Computed values

Cu(111) (clean surface), Cl atom (bonded to 3 Cu of the surface; one of 3 alike) of reacted AsCl3 (split into As (on Cu) and 3 × Cl (on Cu)), adsorbed at an areal density of 1.14/nm² | r2SCAN+rVV10 (remark: other products may be lower) | shortest bond length Cl-Cu (to the surface) 2.35 Å | longest bond length Cl-Cu (to the surface) 2.36 Å | height above the adsorbate-free surface's top heavy atom 1.9 Å